{"compound": "AlInGa4Se6", "system": "sheet", "method": "PBE+D3", "remark": "doubtful: it includes the strain energy of another functional's geometry", "mixing enthalpy ΔH_mix with respect to AlGa5Se6 and AlIn5Se6 in the same 2D structure [meV atom⁻¹]": 4.309}